Calculated properties

formula	space group	system	theory	computed E_g [eV]	observed
1T-HfS2	-	-	hybrid DFT (HSE06)	1.62	band gap = 1.9 eV
Heusler TiFe2Sn	Fm-3m	-0.5% biaxial strain in the (001) plane	DFT-PBE	0.00	-